Simulation summary

- silicon-I, S on a lattice site paired with Sn on a lattice site, ground-state configuration in each charge state: HSE06 hybrid DFT ΔE_f (q = +1, E_F = E_VBM) at a hydrostatic volume change ΔV/V_0 = -1.5% 100 meV, ΔE_f (q = +1, E_F = E_VBM) at a hydrostatic volume change ΔV/V_0 = +1.5% -100 meV, formation energy relative to the unstrained crystal at -2% biaxial strain in the (001) plane, most stable orientation, defect charge +1, Fermi energy at the valence band edge 219 meV, formation energy relative to the unstrained crystal at +2% biaxial strain in the (001) plane, most stable orientation, defect charge +1, Fermi energy at the valence band edge -41 meV, strain-induced shift in formation energy for the lowest-energy defect orientation, uniaxial stress along [110], -1% strain, q = +1, E_F = E_VBM 99 meV, strain-induced shift in formation energy for the lowest-energy defect orientation, uniaxial stress along [110], +1% strain, q = +1, E_F = E_VBM -21 meV
- wurtzite AlN in P63mc, Ga on Al's site next to S on N's site, in its lowest form at each charge: HSE06 hybrid DFT (remark: not checked against measurements) ΔE_f (q = -1, E_F = E_VBM) at a hydrostatic volume change ΔV/V_0 = -1.5% 398 meV, ΔE_f (q = -1, E_F = E_VBM) at a hydrostatic volume change ΔV/V_0 = +1.5% -393 meV, change in defect formation energy at -2% biaxial strain in the (001) plane for charge state -1, with the Fermi level at the VBM 795 meV, change in defect formation energy at +2% biaxial strain in the (001) plane for charge state -1, with the Fermi level at the VBM -857 meV, strain-induced shift in formation energy for the lowest-energy defect orientation, uniaxial stress along [100], -1% strain, q = -1, E_F = E_VBM 148 meV, strain-induced shift in formation energy for the lowest-energy defect orientation, uniaxial stress along [100], +1% strain, q = -1, E_F = E_VBM -157 meV
- wurtzite ZnO in P63mc, Ag on Zn's site next to N on O's site, in its lowest form at each charge: HSE06 hybrid DFT (remark: not checked against measurements) ΔE_f (q = -1, E_F = E_VBM) at a hydrostatic volume change ΔV/V_0 = -1.5% 106 meV, ΔE_f (q = -1, E_F = E_VBM) at a hydrostatic volume change ΔV/V_0 = +1.5% -105 meV, change in defect formation energy at -2% biaxial strain in the (001) plane for charge state -1, with the Fermi level at the VBM 195 meV, change in defect formation energy at +2% biaxial strain in the (001) plane for charge state -1, with the Fermi level at the VBM -214 meV, strain-induced shift in formation energy for the lowest-energy defect orientation, uniaxial stress along [100], -1% strain, q = -1, E_F = E_VBM 11 meV, strain-induced shift in formation energy for the lowest-energy defect orientation, uniaxial stress along [100], +1% strain, q = -1, E_F = E_VBM -47 meV
- monoclinic hafnium oxide, N dopant on an O site paired with a N dopant on an O site, ground-state configuration in each charge state: HSE06 hybrid DFT (remark: not checked against measurements) ΔE_f (q = +4, E_F = E_VBM) at a hydrostatic volume change ΔV/V_0 = -1.5% 140 meV, ΔE_f (q = +4, E_F = E_VBM) at a hydrostatic volume change ΔV/V_0 = +1.5% -219 meV, change in defect formation energy at -2% biaxial strain in the (001) plane for charge state +4, with the Fermi level at the VBM -1 meV, change in defect formation energy at +2% biaxial strain in the (001) plane for charge state +4, with the Fermi level at the VBM -301 meV, change in defect formation energy at -1% strain under uniaxial stress along [100], charge state +4, Fermi level at the VBM -63 meV, change in defect formation energy at +1% strain under uniaxial stress along [100], charge state +4, Fermi level at the VBM 36 meV
- zircon-type hafnium silicate, N dopant on an O site paired with a Ti dopant on a Hf site, ground-state configuration in each charge state: HSE06 hybrid DFT (remark: not checked against measurements) ΔE_f (q = -1, E_F = E_VBM) at a hydrostatic volume change ΔV/V_0 = -1.5% -60 meV, ΔE_f (q = -1, E_F = E_VBM) at a hydrostatic volume change ΔV/V_0 = +1.5% 42 meV, change in defect formation energy at -2% biaxial strain in the (001) plane for charge state -1, with the Fermi level at the VBM -243 meV, change in defect formation energy at +2% biaxial strain in the (001) plane for charge state -1, with the Fermi level at the VBM 103 meV, strain-induced shift in formation energy for the lowest-energy defect orientation, uniaxial stress along [100], -1% strain, q = -1, E_F = E_VBM -57 meV, strain-induced shift in formation energy for the lowest-energy defect orientation, uniaxial stress along [100], +1% strain, q = -1, E_F = E_VBM 23 meV
- ferrite (iron), Pt on a lattice site: RPBE (remark: this method missed its lab check) change in defect formation energy at -1.5% volumetric strain under hydrostatic deformation 158 meV, change in defect formation energy at +1.5% volumetric strain under hydrostatic deformation -152 meV, change in defect formation energy at -2% biaxial strain in the (110) plane 258 meV, change in defect formation energy at +2% biaxial strain in the (110) plane -210 meV, strain-induced shift in formation energy, uniaxial stress along [100], ε = -1% 32 meV, strain-induced shift in formation energy, uniaxial stress along [100], ε = +1% -31 meV
- baddeleyite (zirconia), Ga dopant on a Zr site paired with a La dopant on a Zr site, ground-state configuration in each charge state: HSE06 hybrid DFT (remark: not checked against measurements) ΔE_f (q = -2, E_F = E_VBM) at a hydrostatic volume change ΔV/V_0 = -1.5% 219 meV, ΔE_f (q = -2, E_F = E_VBM) at a hydrostatic volume change ΔV/V_0 = +1.5% -195 meV, change in defect formation energy at -2% biaxial strain in the (001) plane for charge state -2, with the Fermi level at the VBM 375 meV, change in defect formation energy at +2% biaxial strain in the (001) plane for charge state -2, with the Fermi level at the VBM -340 meV, change in defect formation energy at -1% strain under uniaxial stress along [100], charge state -2, Fermi level at the VBM 132 meV, change in defect formation energy at +1% strain under uniaxial stress along [100], charge state -2, Fermi level at the VBM -134 meV
- 4H-silicon carbide, Nb dopant on a Si site, ground-state configuration in each charge state: HSE06 hybrid DFT (remark: not checked against measurements) ΔE_f (q = +1, E_F = E_VBM) at a hydrostatic volume change ΔV/V_0 = -1.5% 154 meV, ΔE_f (q = +1, E_F = E_VBM) at a hydrostatic volume change ΔV/V_0 = +1.5% -149 meV, change in defect formation energy at -2% biaxial strain in the (001) plane for charge state +1, with the Fermi level at the VBM 525 meV, change in defect formation energy at +2% biaxial strain in the (001) plane for charge state +1, with the Fermi level at the VBM -372 meV, strain-induced shift in formation energy for the lowest-energy defect orientation, uniaxial stress along [100], -1% strain, q = +1, E_F = E_VBM 154 meV, strain-induced shift in formation energy for the lowest-energy defect orientation, uniaxial stress along [100], +1% strain, q = +1, E_F = E_VBM -58 meV
- wurtzite GaN in P63mc, Li on Ga's site next to interstitial H, in its lowest form at each charge: HSE06 hybrid DFT (remark: not checked against measurements) ΔE_f (q = +1, E_F = E_VBM) at a hydrostatic volume change ΔV/V_0 = -1.5% 111 meV, ΔE_f (q = +1, E_F = E_VBM) at a hydrostatic volume change ΔV/V_0 = +1.5% -119 meV, change in defect formation energy at -2% biaxial strain in the (001) plane for charge state +1, with the Fermi level at the VBM 224 meV, change in defect formation energy at +2% biaxial strain in the (001) plane for charge state +1, with the Fermi level at the VBM -171 meV, strain-induced shift in formation energy for the lowest-energy defect orientation, uniaxial stress along [100], -1% strain, q = +1, E_F = E_VBM 73 meV, strain-induced shift in formation energy for the lowest-energy defect orientation, uniaxial stress along [100], +1% strain, q = +1, E_F = E_VBM -20 meV
- β-gallium oxide in C2/m, #12, Fe dopant on a Ga site paired with the Li interstitial, ground-state configuration in each charge state: HSE06 hybrid DFT (remark: the pair may not be bound; the supercell may bias an open shell's anisotropy; not checked against measurements) ΔE_f (q = +2, E_F = E_VBM) at a hydrostatic volume change ΔV/V_0 = -1.5% 92 meV, ΔE_f (q = +2, E_F = E_VBM) at a hydrostatic volume change ΔV/V_0 = +1.5% -88 meV, change in defect formation energy at -2% biaxial strain in the (001) plane for charge state +2, with the Fermi level at the VBM 273 meV, change in defect formation energy at +2% biaxial strain in the (001) plane for charge state +2, with the Fermi level at the VBM -51 meV, change in defect formation energy at -1% strain under uniaxial stress along [100], charge state +2, Fermi level at the VBM 57 meV, change in defect formation energy at +1% strain under uniaxial stress along [100], charge state +2, Fermi level at the VBM -60 meV
- theta-alumina, F dopant on an O site paired with a Hf dopant on an Al site, ground-state configuration in each charge state: HSE06 hybrid DFT (remark: the supercell may bias an open shell's anisotropy; not checked against measurements) ΔE_f (q = -1, E_F = E_VBM) at a hydrostatic volume change ΔV/V_0 = -1.5% 294 meV, ΔE_f (q = -1, E_F = E_VBM) at a hydrostatic volume change ΔV/V_0 = +1.5% -286 meV, change in defect formation energy at -2% biaxial strain in the (001) plane for charge state -1, with the Fermi level at the VBM 580 meV, change in defect formation energy at +2% biaxial strain in the (001) plane for charge state -1, with the Fermi level at the VBM -524 meV, change in defect formation energy at -1% strain under uniaxial stress along [100], charge state -1, Fermi level at the VBM 98 meV, change in defect formation energy at +1% strain under uniaxial stress along [100], charge state -1, Fermi level at the VBM -85 meV
- low quartz (silica), C dopant on a Si site paired with the Na interstitial, ground-state configuration in each charge state: HSE06 hybrid DFT (remark: the supercell may bias an open shell's anisotropy; not checked against measurements) ΔE_f (q = 0) at a hydrostatic volume change ΔV/V_0 = -1.5% 23 meV, ΔE_f (q = 0) at a hydrostatic volume change ΔV/V_0 = +1.5% -16 meV, formation energy at -2% (001) biaxial strain relative to the unstrained crystal, q = 0 148 meV, formation energy at +2% (001) biaxial strain relative to the unstrained crystal, q = 0 -90 meV, formation energy at -1% strain under [100] uniaxial stress relative to the unstrained crystal, charge state 0, energetically most favourable orientation 24 meV, formation energy at +1% strain under [100] uniaxial stress relative to the unstrained crystal, charge state 0, energetically most favourable orientation -48 meV
- ordered Hf0.5Zr0.5O2 in Pc, #7, Mg dopant on a Hf site paired with an Y dopant on a Hf site, ordered phase of the alloy, minimum-energy defect configuration at each q: HSE06 hybrid DFT (remark: not checked against measurements) ΔE_f (q = -1, E_F = E_VBM) at a hydrostatic volume change ΔV/V_0 = -1.5% 146 meV, ΔE_f (q = -1, E_F = E_VBM) at a hydrostatic volume change ΔV/V_0 = +1.5% -150 meV, change in defect formation energy at -2% biaxial strain in the (001) plane for charge state -1, with the Fermi level at the VBM 52 meV, change in defect formation energy at +2% biaxial strain in the (001) plane for charge state -1, with the Fermi level at the VBM -114 meV, change in defect formation energy at -1% strain under uniaxial stress along [100], charge state -1, Fermi level at the VBM -72 meV, change in defect formation energy at +1% strain under uniaxial stress along [100], charge state -1, Fermi level at the VBM 65 meV
- B3 aluminum arsenide, Ti dopant on an Al site, ground-state configuration in each charge state: HSE06 hybrid DFT (remark: not checked against measurements) ΔE_f (q = +1, E_F = E_VBM) at a hydrostatic volume change ΔV/V_0 = -1.5% 25 meV, ΔE_f (q = +1, E_F = E_VBM) at a hydrostatic volume change ΔV/V_0 = +1.5% -22 meV, formation energy relative to the unstrained crystal at -2% biaxial strain in the (001) plane, most stable orientation, defect charge +1, Fermi energy at the valence band edge 91 meV, formation energy relative to the unstrained crystal at +2% biaxial strain in the (001) plane, most stable orientation, defect charge +1, Fermi energy at the valence band edge 83 meV, strain-induced shift in formation energy for the lowest-energy defect orientation, uniaxial stress along [110], -1% strain, q = +1, E_F = E_VBM 67 meV, strain-induced shift in formation energy for the lowest-energy defect orientation, uniaxial stress along [110], +1% strain, q = +1, E_F = E_VBM 21 meV
- ZB gallium arsenide, Ni dopant on a Ga site, ground-state configuration in each charge state: HSE06 hybrid DFT ΔE_f (q = -1, E_F = E_VBM) at a hydrostatic volume change ΔV/V_0 = -1.5% -27 meV, ΔE_f (q = -1, E_F = E_VBM) at a hydrostatic volume change ΔV/V_0 = +1.5% 24 meV, formation energy relative to the unstrained crystal at -2% biaxial strain in the (001) plane, most stable orientation, defect charge -1, Fermi energy at the valence band edge -165 meV, formation energy relative to the unstrained crystal at +2% biaxial strain in the (001) plane, most stable orientation, defect charge -1, Fermi energy at the valence band edge -148 meV, strain-induced shift in formation energy for the lowest-energy defect orientation, uniaxial stress along [110], -1% strain, q = -1, E_F = E_VBM -85 meV, strain-induced shift in formation energy for the lowest-energy defect orientation, uniaxial stress along [110], +1% strain, q = -1, E_F = E_VBM -58 meV
- germanium-I, Ga on a lattice site paired with Sb on a lattice site, ground-state configuration in each charge state: HSE06 hybrid DFT ΔE_f (q = 0) at a hydrostatic volume change ΔV/V_0 = -1.5% 81 meV, ΔE_f (q = 0) at a hydrostatic volume change ΔV/V_0 = +1.5% -79 meV, ΔE_f at -2% biaxial strain in the (001) plane, lowest-energy defect orientation, q = 0 140 meV, ΔE_f at +2% biaxial strain in the (001) plane, lowest-energy defect orientation, q = 0 -138 meV, formation energy at -1% strain under [110] uniaxial stress relative to the unstrained crystal, charge state 0, energetically most favourable orientation 33 meV, formation energy at +1% strain under [110] uniaxial stress relative to the unstrained crystal, charge state 0, energetically most favourable orientation -35 meV